First-principles data

We ran r2SCAN+D4 on cesium indium chloride (Cs2InCl5) in I4mm (remark: without LO-TO splitting) and found that its highest-frequency Γ mode without LO–TO splitting is 320 cm^-1.